Computed values

crystal; symmetry; system; method; result; observed
hcp Ni; No. 194; -; LDA; "spin polarization near the Fermi level -83.06 %; maximum site-projected spin moment 0.626 μB"; Ni (fcc, Fm-3m): ordered moment = 0.6 μB (for Ni, 0 K, neutron diffraction)
scandium oxide Sc2O3; No. 160; -2.4% uniaxial strain parallel to [11-20]; GGA-PBE; effective mass of electrons 0.88 m_e; -
2H-CuInO2; No. 194; (0001)-plane biaxial strain: +2.4%; GGA-PBE; strain component in the direction normal to (0001) -1.461 %; -
ordered ScIn0.5Ga0.5O3; No. 187; -; GGA-PBEsol; effective mass of electrons 0.40 m_e; -